formula & symmetry & method & result \\
\hline
ScSnTe₃ & P2₁/m, #11 & r²SCAN+rVV10 & electric field gradient (EFG) Vzz at scandium nuclei 0.29 ×10²¹ V/m²; quadrupole asymmetry parameter for scandium 0.13; abs(CQ) for Sc 1.54 MHz; max. NQR freq. (Sc) 0.329 MHz; electric field gradient (EFG) Vzz at tin nuclei 3.86 ×10²¹ V/m²; quadrupole asymmetry parameter for tin 0.06 \\
Zr₃Cu₃Al₂ & P6̄2m, #189 & r2SCAN & ρλ along the worst axis 30.3 ×10⁻¹⁶ Ω m² \\
Zn7Al3 & C2/m & r2SCAN & B0 88 GPa \\
Sr₅As₂OS & P4/mmm, #123 & HSE06 & theoretical min. direct gap 1.80 eV; theoretical band gap including spin-orbit coupling 1.72 eV \\
Cs₂GaAlSe₄ & C2, #5 & HSE06 & theoretical energy gap 3.64 eV \\
YPtGe & Pnma, #62 & r2SCAN & unscreened Drude plasma energy 4.11 eV; minimum Drude plasma frequency over polarization directions 3.62 eV; lowest plasmon energy 15.94 eV; absorptance averaged over the solar spectrum in the opaque limit 50 %; visible light transmission (VLT) through a 10 nm film 35 %; hyperbolic bandwidth 0.00 eV \\
Ba₄Rh₂AuZn & P6̄m2, #187 & r²SCAN+rVV10 & electronic density of states N(EF) with SO coupling 0.81 per eV per atom \\
Zr₅NbRu₆ & Immm, #71 & r2SCAN & modulus of elasticity in shear 84.3 GPa; modulus of elasticity in tension 222 GPa; Poisson's ratio 0.32; ρ 9.39 g/cm³; bulk modulus (K) 201 GPa; elastic anisotropy (universal index) 0.29 \\